r²SCAN predicts that Re at the bcc Mo Σ11 (113)[1-10] symmetric tilt boundary (replacing molybdenum 1.5 Å from the grain-boundary plane, one solute atom for every 0.99 nm²) (remark: this method missed its lab check) has a segregation energy from a substitutional site in bulk Mo (negative if bound) of -0.26 eV.